Within MACE-MPA-0 (machine-learned potential), Ag2CdGeS4 in I-4 (+0.75% biaxial strain in the (001) plane) is found to have a softest optical mode frequency at q = 0 (negative if unstable) of 33.11 cm^-1. TiRuNiAl in No. 216 was studied in GGA-PBEsol, where its bulk elastic modulus equals 203 GPa.